HfTeHBr [R3m, #160] was studied in HSE06+D3, where its mean atomic volume equals 20.7 Å3/atom. CaCu3Si3GeO12 [R-3] was studied in DFT (PBEsol), where its mean atomic volume equals 8.6 Å3/atom. Within BEEF-vdW, hafnium trialuminide [Fmmm, #69] is found to have a mean atomic volume of 17.3 Å3/atom. LiAg$_3$Cl$_4$ [I-42m, #121] was studied in hybrid DFT (HSE06), where its mean atomic volume equals 25.6 Å3/atom.